DFT results

Crystal	Space group	Method	Remark	top zone-centre optical mode [cm^-1]
ReFe2Si	Fm-3m, No. 225	PET-OMat-S (machine-learned potential)	without LO-TO splitting	283